Q: What does r²SCAN give for monoclinic Ag₃AlSn in P2₁/m, monoclinic?
A: The density of states at the Fermi energy including spin-orbit interaction is 0.32 per eV per atom.